{"formula": "HfCrRuAl", "sg": "F-43m", "xc": "r2SCAN", "calculated min. direct gap [eV]": 0.27, "calculated band gap with SOC [eV]": 0.25}